Q: What does r2SCAN+rVV10 give for C13H15NO6 [P-1]?
A: The E_form is -0.4 eV/atom.

Task: estimate the r²SCAN result for Y2PtAl6Si4 [R-3m, No. 166].
Answer: E_form -0.6 eV/atom

Task: estimate the r2SCAN+rVV10 result for CsAgBrF [P63mc].
Answer: E_form -1.6 eV/atom

Task: estimate the r²SCAN result for MoIr5Ga4 [P4/mmm].
Answer: E_form -0.4 eV/atom

Task: estimate the r²SCAN result for ZnGa3 [P4/mmm].
Answer: E_form 0.1 eV/atom

Task: estimate the r²SCAN result for Y11Ir4Zn9 [Cmmm, No. 65].
Answer: E_form -0.6 eV/atom

Q: What does r2SCAN+rVV10 give for CdTlSb [Pnma]?
A: The E_form is -0.1 eV/atom.

Task: estimate the r2SCAN+rVV10 result for C5H5NICl [P-1].
Answer: E_form -0.1 eV/atom